Calculated properties

crystal	space group	system	functional	remark	result
indium gallium zinc oxide (InGaZnO4)	P2/m, no. 10	pair made of a silicon substitutional on gallium and an oxygen vacancy defect, ordered-cation model, O site with local environment Ga×1, In×3, mean 2.15 Å, N↑ − N↓ equivalent to 0 μB at q = +3 and 1 μB at q = +2	DFT-r2SCAN	one charge is never the lowest (negative U); the pair isn't bound at some charges; this method missed its lab check	(3+/2+) level relative to the valence band maximum 1.65 eV; (3+/2+) level's depth below the conduction band minimum 0.15 eV
alpha-quartz silicon dioxide	P3_221, no. 154	iridium substitutional on silicon	r2SCAN with HSE06 band edges	a further charge may be stable	lowest stable defect charge state -4 e